Simulation summary

At the r2SCAN+rVV10 level, the band of the scissor of PH2 bonded to Ge (one mode per cell) at the reacting site after the step PH3(g) → PH2* + H* (at two bonded surface atoms (bare Ge and bare Ge)) on Si(110) surface with all other sites capped by H (1.3 nm² supercell) (remark: not checked against measurements; the product may have lower forms) shows an integrated IR absorption intensity per cell, polarised along the surface normal of 0.2 km/mol. At the rev-vdW-DF2 level, CH3C adsorbed on Ir(100) (remark: this method missed its lab check) shows a formation energy referenced to gas-phase CH4 and H2 of 0.60 eV. At the RPBE on r2SCAN geometries level, one impact of a neutral 25 eV Br atom on a-Si3N4 with F and NH (rearranged structure) (incidence normal to the surface, impact site 0.1 Å from the uppermost Si atom, passing 0.69 Å from F sitting 0.6 Å above the top and 0.10 Å from Si sitting 0.8 Å below the top, target at 0 K) (remark: not checked against measurements; one trajectory, not a mean; a learned potential made the glass) shows a net energy change after the Br impact: relaxed slab with the Br plus whatever left it at rest, minus pristine slab plus free Br of 4.51 eV. According to HISS, Si dangling bond (Ge, O, Si back bonds) near the interface in HfO2/SiO2/Si0.75Ge0.25(001) strained to match Si (0.6 Å into the Si0.75Ge0.25 from interface 1, the upper (001) face of Si0.75Ge0.25 against SiO2, total charge -1, reaction: Si-H + H in a bond of the channel → bare Si + H2) (remark: one path at one site in one model; the bonds that change differ from those named; only one step of a longer route, starting from an intermediate; the same calculation in HSE06 missed its lab check) has a forward energy barrier of 1.47 eV, a reverse barrier of 0.94 eV and a total-energy change from initial to final state of 0.53 eV.